First-principles data

Calculations on HfPd4Pt4 (I4/mmm, No. 139) with DFT (r2SCAN) yield a density of states at the Fermi energy of 1.11 per eV per atom. Calculations on Pd4PtSb2 (P4/mmm, No. 123) with DFT (r2SCAN) yield an ε″ (interband, 0.5 eV) of 52, an ε″ (interband, 0.75 eV) of 26, an ε″ (interband, 1 eV) of 20, an ε″ (interband, 1.25 eV) of 21, an ε″ (interband, 1.5 eV) of 22 and an ε″ (interband, 2 eV) of 23. With r2SCAN+rVV10, we obtain for C11H9N3O2S (P2_1, No. 4) an electric field gradient (EFG) Vzz at sulfur nuclei of 16.4 ×10²¹ V/m², an EFG asymmetry parameter η at the S site of 0.56, an unsigned quadrupole coupling constant (QCC) of S of 27.5 MHz and a max. NQR freq. (S) of 14.4 MHz. Calculations on Y2IrCu (P4/mmm, No. 123) with DFT (r2SCAN) yield an unscreened free-electron (Drude) plasma energy of 5.31 eV, a lowest bare plasma energy over all polarisations of 5.15 eV, a lowest plasmon energy of 10.81 eV, a LSPR quality factor −ε′/ε″ (λ = 633 nm) of 0.15, an αs (opaque sample) of 41 % and a VLT (10 nm film) of 39 %.